At the optB88-vdW level, trigonal Na2ZrWCl6 (space group P-3m1) shows a formation energy per atom of -1.4 eV/atom.
According to DFT (PBEsol), Pb2SnSe3 (space group P-3m1) (on the lattice of Pb2SnS3) (remark: doubtful) has an elastic stiffness constant C44 of 72.61 GPa, a Poisson's ratio (Hill) of 0.306, a v_L (polycrystal) of 3.945 km/s, a polycrystalline transverse sound velocity of 2.084 km/s and a θ_D from elastic constants of 237.3 K.
At the PBEsol+U level, monoclinic MnSbO3 (space group C2/c) (FM state) (remark: doubtful: the gap is so narrow that the bands may be inverted) shows an orientationally averaged effective hole mass (harmonic average) of 0.796 mₑ.
According to DFT (PBEsol), trigonal NiZnSn2 (space group P-3m1) has a θ_D from elastic constants of 279.5 K.